DFT results

bonattite (CuSO₄·3H₂O) by r²SCAN -> m(Cu) 0.74 μB